Simulation summary

BeSiP2 [I-42d]
functional: GW (G₀W₀@r²SCAN)
calculated energy gap: 1.94 eV